{"formula": "monoclinic Mg1 Na1 Se2 Si1 Te1", "sg": "C2/m, No. 12", "xc": "DFT-HSE06", "computed minimum direct energy gap [eV]": 3.27, "computed E_gap with SO coupling [eV]": 2.99}
{"formula": "triclinic Nb3 O26 Sb1 Ti8", "sg": "P1, No. 1", "xc": "DFT-r2SCAN", "heat of formation [eV per atom]": -3.02}
{"formula": "cubic B3 Ba4 N6 Na1", "sg": "Im-3m, No. 229", "xc": "DFT-PBEsol", "bulk elastic modulus [GPa]": 69}
{"formula": "rhombohedral La1 O2 Tl1", "sg": "R-3m, No. 166", "xc": "DFT-r2SCAN", "G [GPa]": 32, "tensile modulus [GPa]": 85}